| Compound | System | Theory | Remark | Change in the ferromagnetic slab's spin moment on coating [μB per molecule] |
|---|---|---|---|---|
| pristine Co(0001) | ordered monolayer of the thiol C8H18S (R-SH → RS* + ½ H2, R = octyl), areal density 3.81 nm⁻², 1-molecule supercell | optB88-vdW on rev-vdW-DF2 geometries | not checked against measurements; uncertain by about 0.2 μB | -0.6 |